Compound, Theory, Remark, Lowest hopping diffusion barrier [eV], Exchange-mechanism migration barrier of the adatom at the surface [eV]
a single W adatom on Cu(100) with Zn in a quarter of its top layer, r2SCAN+rVV10, "not checked against measurements; the adatom is metastable, as it's lower once it enters or rearranges the surface; functionals disagree on its spin; the added element's arrangement is assumed", 0.741, 0.545